{"formula": "orthorhombic magnesium chromite", "sg": "Cmc21, no. 36", "case": "[001] axis strained uniaxially by +1%", "xc": "rigid-ion Morse (force field)", "E_strained − E_unstrained [meV per atom]": 0.914, "uniaxial stress (+ tensile, − compressive) [GPa]": 3.050}
{"formula": "orthorhombic ZrTi3O8", "sg": "C222, no. 21", "case": "+2% uniaxial deformation along [001], cell otherwise fixed", "xc": "MACE-MPA-0 (machine-learned potential)", "E_strained − E_unstrained [meV per atom]": 4.278, "uniaxial stress (+ tensile, − compressive) [GPa]": 5.325}
{"formula": "orthorhombic VSbO5", "sg": "Amm2, no. 38", "case": "+2.25% shear, axes [001] and [010]", "xc": "DFT (LDA)", "E_strained − E_unstrained [meV per atom]": 0.174, "shearing stress [GPa]": 0.435}
{"formula": "trigonal Cd2SSe", "sg": "P3m1, no. 156", "case": "[0001] axis strained uniaxially by +1%", "xc": "revTPSS", "E_strained − E_unstrained [meV per atom]": 0.407, "uniaxial stress (+ tensile, − compressive) [GPa]": 0.540}
{"formula": "Zn3SeTe2", "sg": "Cmc21", "case": "+4.5% biaxial strain in the (001) plane, other dimensions held", "xc": "PBE+D3", "E_strained − E_unstrained [meV per atom]": 38.30, "mean in-plane stress σ∥ (positive = tensile) [GPa]": 4.432}
{"formula": "rhombohedral barium metatitanate", "case": "[0001] axis strained uniaxially by +3%", "xc": "SevenNet-0 (machine-learned potential)", "E_strained − E_unstrained [meV per atom]": 6.139, "uniaxial stress (+ tensile, − compressive) [GPa]": 4.670}
{"formula": "tetragonal trizinc diphosphide", "case": "under biaxial strain of +1% in the (100) plane", "xc": "PET-OMAD-S+D3(BJ) (machine-learned potential)", "E_strained − E_unstrained [meV per atom]": 1.601, "mean in-plane stress σ∥ (positive = tensile) [GPa]": 1.483}
{"formula": "villiaumite (sodium fluoride)", "case": "+1.5% shear, axes [001] and [110]", "xc": "DFT-PBE", "E_strained − E_unstrained [meV per atom]": 0.247, "shearing stress [GPa]": 0.396}
{"formula": "tetragonal Ba4ZrTiSn2O12", "sg": "I4/mmm, no. 139", "case": "+2% biaxial strain in (100), no Poisson relaxation", "xc": "PET-OMAD-S+D3(BJ) (machine-learned potential)", "E_strained − E_unstrained [meV per atom]": 12.58, "mean in-plane stress σ∥ (positive = tensile) [GPa]": 7.086}
{"formula": "cubic Si5Ge3", "sg": "P-43m, no. 215", "case": "under biaxial strain of -1% in the (110) plane", "xc": "Tersoff (force field)", "E_strained − E_unstrained [meV per atom]": 2.647, "mean in-plane stress σ∥ (positive = tensile) [GPa]": -2.028}
{"formula": "rhombohedral SnGe4STe4", "sg": "R3m, no. 160", "case": "under biaxial strain of -1.5% in the (11-20) plane", "xc": "rev-vdW-DF2", "E_strained − E_unstrained [meV per atom]": 3.431, "mean in-plane stress σ∥ (positive = tensile) [GPa]": -1.330}
{"formula": "orthorhombic W2MoGeSi5", "sg": "Fmm2, no. 42", "case": "under biaxial strain of +2.4% in the (001) plane", "xc": "DFT (LDA)", "E_strained − E_unstrained [meV per atom]": 23.37, "mean in-plane stress σ∥ (positive = tensile) [GPa]": 11.28}
{"formula": "tetragonal Sr2IrVO6", "sg": "I4/m, no. 87", "case": "+3% biaxial strain in (110), no Poisson relaxation", "xc": "DFT-r2SCAN", "E_strained − E_unstrained [meV per atom]": 26.88, "mean in-plane stress σ∥ (positive = tensile) [GPa]": 11.58}
{"formula": "rock-salt ZrN", "sg": "Fm-3m", "case": "+0.8% biaxial strain in the (001) plane", "xc": "PET-OMAD-S (machine-learned potential)", "E_strained − E_unstrained [meV per atom]": 2.677, "mean in-plane stress σ∥ (positive = tensile) [GPa]": 4.432}
{"formula": "orthorhombic WMoO6", "sg": "Imma, no. 74", "case": "[001] axis strained uniaxially by +3.6%", "xc": "DFT (LDA)", "E_strained − E_unstrained [meV per atom]": 7.522, "uniaxial stress (+ tensile, − compressive) [GPa]": 4.743}
{"formula": "titanium(IV) oxide-II", "case": "[001] axis strained uniaxially by +0.8%", "xc": "GFN1-xTB (tight binding)", "E_strained − E_unstrained [meV per atom]": 0.424, "uniaxial stress (+ tensile, − compressive) [GPa]": 1.823}